Simulation summary

DD-r²SCAN run on monoclinic InGaZnO4 in P2/m, no. 10, N_O–Sn_Ga complex, ordered cation arrangement, O site bonded to 2 Ga and 2 Zn at 2.03 Å on average, net magnetization 1 μB (q = +3), 0 μB (q = +2) (remark: one charge is never the lowest (negative U); the pair isn't bound at some charges; such values missed their lab check) finished: emission FWHM at 0 K for electron capture in charge state +3 = 0.55 eV
LC-ωPBE-D3(BJ)/SMD//B3LYP-D4 run on aqueous H2O2/HCl oxidation of the edge Si(OH)2-Si bond on an H-terminated Si10 cage representing Si(100), alternative pathway (not the lowest found), stepwise oxidation, +3 explicit H2O, 1 M etchant preassociated (remark: this method missed its lab check) finished: largest free energy barrier at 25 °C measured from the reactants or any preceding minimum = 126.9 kJ/mol
RPBE run on PH3 on (1×1)-H/Co(0001), H at fcc sites, coverage 1.19 × 10¹⁴ cm⁻², molecular state finished: shortest bond from adsorbate P to surface Co = 2.25 Å
HSE06 run on HfZrO4 in Pc, no. 7, C_O defect, O position, neighbour shell 2 Hf + 2 Zr averaging 2.19 Å, spin moment 1 μB at q = +3, 0 μB at q = +2 (remark: it has rearranged away from the named sites) finished: configuration coordinate displacement ΔQ for the +3/+2 transition = 3.12 amu^½ Å, ΔR_max between charge states +3 and +2 = 0.18 Å
HSE06 run on complex of one oxygen vacancy and 2 hydrogen atoms near the interface of Al2O3 on GaN(0001), depth 2.7 Å in a-Al2O3 from interface 1 with the Ga face (0001) of GaN (remark: one site in one model; includes a wider rearrangement of the stack; a lower structure may be missing; not checked against measurements) finished: passivation energy referenced to molecular H2 (negative = exothermic, E_F at mid-gap of GaN) = 1.28 eV
rev-vdW-DF2 run on Ir(111), with a quarter layer of O in fcc hollows (2×2), band of the C-H stretch of CH bonded to two C and Ir (the higher in wavenumber of 2 such; 4 modes per cell) at the reacting site after the step RuCp2 → Ru(C5H5)* + C5H5*, 1.0 nm² cell (remark: such values missed their lab check in r2SCAN+rVV10; the product may have lower forms) finished: intensity-weighted mean harmonic frequency = 3102 cm⁻¹
r2SCAN run on GaN:Zr (P6_3mc, N_Zr = 6.1×10²⁰ cm⁻³, substitutional on 1.39% of the Ga sublattice), periodic arrangement of neutral dopant atoms, cell size and shape as in the undoped r2SCAN bulk (remark: not checked against measurements) finished: average relative lattice constant change expected on relaxing the supercell = 0.260 %, fractional change in the c lattice constant if the supercell were relaxed = 0.246 %, strain ⊥ c expected on cell optimisation = 0.267 %, dopant lattice expansion coefficient β = (Δa/a)/N = 4.26 Å^3, calculated strain-induced band-gap shift (dopant lattice strain only) = -0.052 eV
LAK on r²SCAN geometries run on amorphous In-Ga-O with In:Ga = 2:1, In atom (bonded to 5 O at 2.06 to 2.24 Å) (the higher in coupling of 2 such), quenched structure 4, no defects (remark: such values missed their lab check, which had only other elements; a learned potential made the glass) finished: ¹¹⁵In NMR quadrupolar coupling parameter C_Q = 330 MHz
HISS run on diamond cubic Si, Sb_Si–C_i complex, μ_tot(q = 0) = 1 μB, μ_tot(q = -1) = 0 μB (remark: such values missed their lab check) finished: emission linewidth at 0 K for hole capture by the -1 charge state = 0.12 eV
r²SCAN on HSE06 geometries run on monoclinic HfO2 in P21/c, La on Hf's site next to Nb on Hf's site, charge +1, spin 1/2, about C1 symmetry, nucleus: Hf with 7 O at 2.02 to 2.50 Å, 2.5 Å from the atom with the most spin finished: Voronoi spin population of the atom = -0.012 electrons
r²SCAN+rVV10 run on clean (111) surface of rhodium, band of the antisymmetric Rh-O stretch of O bonded to three Rh (2 modes per cell) at the reacting site after the step OMe* → O* + CH3* (earlier: OMe is adsorbed alone), in-plane cell area of 1.0 nm² (remark: such values missed their lab check in r2SCAN+rVV10; the product may have lower forms) finished: intensity-weighted mean harmonic frequency = 390 cm⁻¹, harmonic band position after H → D exchange = 390 cm⁻¹
rev-vdW-DF2 run on hydroxylated α-cristobalite SiO2(101) (single silanols, 4.9 OH/nm²), band of the bend of OH bonded to Si (the lower in wavenumber of 2 such; 2 modes per cell) at the reacting site before the step O-Ru(C5H5)* + HCOOH → O-Ru(O2CH)* + CpH (earlier: RuCp2 binds at O-H and loses Cp as CpH), in-plane cell area of 1.6 nm² (remark: such values missed their lab check in r2SCAN+rVV10) finished: intensity-weighted mean harmonic frequency = 979 cm⁻¹